DFT results

β-ZrF4(100) with one additional formula unit of ZrF4, reaction Zr* + 4 F* + HI(g) → ZrF3I(g) + HF(g) at the added Zr atom (originally bonded to 6 F), surface unit cell of 1.54 nm² by r2SCAN+rVV10 (remark: this method missed its lab check on which materials etch) → overall reaction energy per atom removed 2.34 eV
bulk solid phase of LiF (Fm-3m), etch reaction LiF(s) + 2 CH3CN(g) → LiF(CH3CN)2(g) by HSE06-D3(BJ)//r2SCAN+rVV10 (remark: only r2SCAN+rVV10 has a lab check's verdict) → overall reaction energy per atom removed 1.62 eV
GaF3(01-12) carrying one additional GaF3 formula unit, reaction Ga* + 3 F* + 3 SiI4(g) → GaI3(g) + 3 SiFI3(g) at the added Ga atom (originally bonded to 6 F), surface unit cell of 2.01 nm² by rev-vdW-DF2//r2SCAN+rVV10 (remark: r2SCAN+rVV10 missed its lab check on which materials etch) → overall reaction energy per atom removed -1.05 eV
(111) surface of β-PbF2, reaction Pb* + 2 F* + 2 CH3OH(g) → Pb vacancy + Pb(OCH3)2(g) + 2 HF(g) at a top Pb atom (originally bonded to 7 F), surface unit cell of 1.35 nm² by HSE06-D3(BJ)//r2SCAN+rVV10 (remark: r2SCAN+rVV10 missed its lab check on which materials etch; may include a rearrangement of the surface; the vacancy's form may be peculiar to r2SCAN+rVV10) → overall reaction energy per atom removed 4.17 eV